DFT results

Task: estimate the PET-OMAD-S (machine-learned potential) result for Mg4Te3S (Pm-3m) (remark: doubtful: the cell and its end members may not have kept one structure).
Answer: energy of mixing ΔE_mix (reference states: MgTe and MgS, both in space group Fm-3m) 91.88 meV per atom